At the r²SCAN+rVV10 level, C8H10Br2CdN6O2 in P-1 shows a zz component of the Cd electric-field-gradient tensor in its principal axis system of 3.71 ×10²¹ V/m² and a Cd-site field-gradient asymmetry parameter of 0.53.
According to r²SCAN+rVV10, Ca$_3$PdSn$_3$Bi$_2$ in P$\bar{6}$2m, #189 has a zz component of the Ca electric-field-gradient tensor in its principal axis system of 0.33 ×10²¹ V/m², a Ca-site field-gradient asymmetry parameter of 0.54, a size of the Ca NMR quadrupolar coupling C$_Q$ of 0.322 MHz, a highest-frequency Ca NQR line of 0.067 MHz, a zz component of the Pd electric-field-gradient tensor in its principal axis system of -1.46 ×10²¹ V/m² and a Pd-site field-gradient asymmetry parameter of 0.00.
At the r²SCAN level, Sr$_2$Pd$_4$ZnSb$_3$ in P$\bar{4}$m2, #115 shows a zz component of the Sr electric-field-gradient tensor in its principal axis system of 0.38 ×10²¹ V/m², a Sr-site field-gradient asymmetry parameter of 0.83, a size of the Sr NMR quadrupolar coupling C$_Q$ of 2.78 MHz, a highest-frequency Sr NQR line of 0.437 MHz, a zz component of the Zn electric-field-gradient tensor in its principal axis system of 3.48 ×10²¹ V/m² and a Zn-site field-gradient asymmetry parameter of 0.00.
According to r²SCAN, Co$_8$Ga in I4/mmm, #139 has a zz component of the Ga electric-field-gradient tensor in its principal axis system of -0.28 ×10²¹ V/m², a Ga-site field-gradient asymmetry parameter of 0.00, a size of the Ga NMR quadrupolar coupling C$_Q$ of 1.17 MHz and a highest-frequency Ga NQR line of 0.585 MHz.
At the r²SCAN level, KAg$_2$GeF$_8$ in P$\bar{1}$, #2 shows a zz component of the K electric-field-gradient tensor in its principal axis system of 2.89 ×10²¹ V/m², a K-site field-gradient asymmetry parameter of 0.84, a size of the K NMR quadrupolar coupling C$_Q$ of 4.21 MHz, a highest-frequency K NQR line of 2.34 MHz, a zz component of the Ag electric-field-gradient tensor in its principal axis system of 6.01 ×10²¹ V/m² and an Ag-site field-gradient asymmetry parameter of 0.34.
According to r²SCAN, Sc$_4$Rh$_5$Ga in P4/mmm, #123 has a zz component of the Ga electric-field-gradient tensor in its principal axis system of -3.51 ×10²¹ V/m², a Ga-site field-gradient asymmetry parameter of 0.00, a size of the Ga NMR quadrupolar coupling C$_Q$ of 14.5 MHz and a highest-frequency Ga NQR line of 7.25 MHz.
At the r²SCAN level, Ti$_5$PtSb$_3$ in P6$_3$/mcm, #193 shows a zz component of the Sb electric-field-gradient tensor in its principal axis system of 4.98 ×10²¹ V/m², a Sb-site field-gradient asymmetry parameter of 0.44, a size of the Sb NMR quadrupolar coupling C$_Q$ of 65.4 MHz and a highest-frequency Sb NQR line of 18.9 MHz.
At the r²SCAN level, Sc$_3$Co$_2$ZnIn$_3$ in P$\bar{6}$, #174 shows a zz component of the Sc electric-field-gradient tensor in its principal axis system of 1.34 ×10²¹ V/m², a Sc-site field-gradient asymmetry parameter of 0.24, a size of the Sc NMR quadrupolar coupling C$_Q$ of 7.15 MHz, a highest-frequency Sc NQR line of 1.52 MHz, a zz component of the Zn electric-field-gradient tensor in its principal axis system of 5.06 ×10²¹ V/m² and a Zn-site field-gradient asymmetry parameter of 0.00.
At the r²SCAN+U level, RbCa$_2$NpBr$_8$ in P2/m, #10 shows a zz component of the Rb electric-field-gradient tensor in its principal axis system of -1.62 ×10²¹ V/m², a Rb-site field-gradient asymmetry parameter of 0.80, a size of the Rb NMR quadrupolar coupling C$_Q$ of 5.24 MHz, a highest-frequency Rb NQR line of 2.89 MHz, a zz component of the Ca electric-field-gradient tensor in its principal axis system of 1.05 ×10²¹ V/m² and a Ca-site field-gradient asymmetry parameter of 0.62.
At the r²SCAN+rVV10 level, Li$_2$ThSnBr$_8$ in P$\bar{1}$, #2 shows a zz component of the Li electric-field-gradient tensor in its principal axis system of 0.079 ×10²¹ V/m², a Li-site field-gradient asymmetry parameter of 0.57, a size of the Li NMR quadrupolar coupling C$_Q$ of 0.076 MHz, a highest-frequency Li NQR line of 0.040 MHz, a zz component of the Th electric-field-gradient tensor in its principal axis system of 19.1 ×10²¹ V/m² and a Th-site field-gradient asymmetry parameter of 0.42.
At the r²SCAN+U level, Mg2TaWO6 in R3 shows a zz component of the Ta electric-field-gradient tensor in its principal axis system of 2.15 ×10²¹ V/m², a Ta-site field-gradient asymmetry parameter of 0.00, a size of the Ta NMR quadrupolar coupling C$_Q$ of 165 MHz, a highest-frequency Ta NQR line of 35.3 MHz, a zz component of the W electric-field-gradient tensor in its principal axis system of 1.93 ×10²¹ V/m² and a W-site field-gradient asymmetry parameter of 0.00.
At the r²SCAN level, TiMnNi2Ir2Al2 in #115 shows a zz component of the Ti electric-field-gradient tensor in its principal axis system of 0.04 ×10²¹ V/m², a zz component of the Mn electric-field-gradient tensor in its principal axis system of -0.25 ×10²¹ V/m², a Mn-site field-gradient asymmetry parameter of 0.00, a size of the Mn NMR quadrupolar coupling C$_Q$ of 2.00 MHz, a highest-frequency Mn NQR line of 0.601 MHz and a zz component of the Ni electric-field-gradient tensor in its principal axis system of -3.07 ×10²¹ V/m².
According to r²SCAN+U, FeTaNbO$_6$ in P4$_2$nm, #102 has a zz component of the Fe electric-field-gradient tensor in its principal axis system of 17.4 ×10²¹ V/m², a Fe-site field-gradient asymmetry parameter of 0.31, a zz component of the Ta electric-field-gradient tensor in its principal axis system of 6.94 ×10²¹ V/m², a Ta-site field-gradient asymmetry parameter of 0.18, a size of the Ta NMR quadrupolar coupling C$_Q$ of 532 MHz and a highest-frequency Ta NQR line of 114 MHz.
At the r²SCAN level, Cs2BeO2 in C2/m shows a zz component of the Be electric-field-gradient tensor in its principal axis system of 1.17 ×10²¹ V/m², a Be-site field-gradient asymmetry parameter of 0.48, a size of the Be NMR quadrupolar coupling C$_Q$ of 1.50 MHz and a highest-frequency Be NQR line of 0.778 MHz.
At the r²SCAN level, Fr$_2$PdH$_6$ in Fm$\bar{3}$m, #225 shows a zz component of the Fr electric-field-gradient tensor in its principal axis system of 0.00 ×10²¹ V/m², a zz component of the Pd electric-field-gradient tensor in its principal axis system of 0.00 ×10²¹ V/m², a zz component of the H electric-field-gradient tensor in its principal axis system of 1.09 ×10²¹ V/m², a H-site field-gradient asymmetry parameter of 0.00, a size of the H NMR quadrupolar coupling C$_Q$ of 0.076 MHz and a highest-frequency H NQR line of 0.057 MHz.
At the r²SCAN level, Zr6NiSi2 in P-62m shows a zz component of the Ni electric-field-gradient tensor in its principal axis system of 8.70 ×10²¹ V/m², a Ni-site field-gradient asymmetry parameter of 0.00, a size of the Ni NMR quadrupolar coupling C$_Q$ of 34.1 MHz, a highest-frequency Ni NQR line of 17.0 MHz, a zz component of the Si electric-field-gradient tensor in its principal axis system of 2.00 ×10²¹ V/m² and a Si-site field-gradient asymmetry parameter of 0.00.
According to r²SCAN, AgMg$_3$Se$_4$ in Pm$\bar{3}$m, #221 has a zz component of the Ag electric-field-gradient tensor in its principal axis system of 0.00 ×10²¹ V/m² and a zz component of the Mg electric-field-gradient tensor in its principal axis system of -0.04 ×10²¹ V/m².
At the r²SCAN level, Hf$_5$ZrFe$_6$ in Cmmm, #65 shows a zz component of the Zr electric-field-gradient tensor in its principal axis system of 0.82 ×10²¹ V/m², a Zr-site field-gradient asymmetry parameter of 0.20, a size of the Zr NMR quadrupolar coupling C$_Q$ of 3.47 MHz and a highest-frequency Zr NQR line of 1.03 MHz.
According to r²SCAN, ScZrSeS in R3m, #160 has a zz component of the Sc electric-field-gradient tensor in its principal axis system of -0.90 ×10²¹ V/m², a Sc-site field-gradient asymmetry parameter of 0.00, a size of the Sc NMR quadrupolar coupling C$_Q$ of 4.78 MHz, a highest-frequency Sc NQR line of 1.02 MHz, a zz component of the Zr electric-field-gradient tensor in its principal axis system of 1.18 ×10²¹ V/m² and a Zr-site field-gradient asymmetry parameter of 0.00.
According to r²SCAN, Sc$_8$Co$_2$In in Imm2, #44 has a zz component of the Co electric-field-gradient tensor in its principal axis system of 3.65 ×10²¹ V/m², a Co-site field-gradient asymmetry parameter of 0.70, a size of the Co NMR quadrupolar coupling C$_Q$ of 37.1 MHz, a highest-frequency Co NQR line of 7.54 MHz, a zz component of the In electric-field-gradient tensor in its principal axis system of -6.63 ×10²¹ V/m² and an In-site field-gradient asymmetry parameter of 0.73.
According to r²SCAN, CaAg6Ga4 in P-6m2 has a zz component of the Ca electric-field-gradient tensor in its principal axis system of -0.69 ×10²¹ V/m², a Ca-site field-gradient asymmetry parameter of 0.00, a size of the Ca NMR quadrupolar coupling C$_Q$ of 0.678 MHz and a highest-frequency Ca NQR line of 0.145 MHz.
According to r²SCAN+U, MnAlGeO$_5$ in Pnnm, #58 has a zz component of the Mn electric-field-gradient tensor in its principal axis system of 2.05 ×10²¹ V/m², a Mn-site field-gradient asymmetry parameter of 0.01, a size of the Mn NMR quadrupolar coupling C$_Q$ of 16.3 MHz, a highest-frequency Mn NQR line of 4.90 MHz, a zz component of the Al electric-field-gradient tensor in its principal axis system of -0.90 ×10²¹ V/m² and an Al-site field-gradient asymmetry parameter of 0.77.
According to r²SCAN, AgCa8N4 in I4/m has a zz component of the Ag electric-field-gradient tensor in its principal axis system of 5.98 ×10²¹ V/m², an Ag-site field-gradient asymmetry parameter of 0.00, a zz component of the N electric-field-gradient tensor in its principal axis system of -1.12 ×10²¹ V/m², a N-site field-gradient asymmetry parameter of 0.81, a size of the N NMR quadrupolar coupling C$_Q$ of 0.552 MHz and a highest-frequency N NQR line of 0.525 MHz.
According to r²SCAN, Nb3V8In in P3m1 has a zz component of the In electric-field-gradient tensor in its principal axis system of 1.24 ×10²¹ V/m², an In-site field-gradient asymmetry parameter of 0.00, a size of the In NMR quadrupolar coupling C$_Q$ of 23.2 MHz and a highest-frequency In NQR line of 3.87 MHz.